Simulation summary

HSE06 hybrid DFT predicts that YAlO$_3$ (#167) (on the lattice of YCrO3) has a theoretical band gap of 6.31 eV.

EAM (force field) predicts that CuAl$_7$ (#12) has a volume of 14.8 Å³/atom.